ZrTi₂C₂ in No. 166 / r2SCAN (remark: elastically unstable) / calculated density 5.21 g/cm³